DFT results

r²SCAN+rVV10 with HSE06 band edges predicts that cubic GaN(110) contacted by tetragonal NbTe4(100) (remark: this method failed a lab check: a barrier's change between two metals on one substrate) has an electron barrier of 1.64 eV and a hole barrier of 1.36 eV.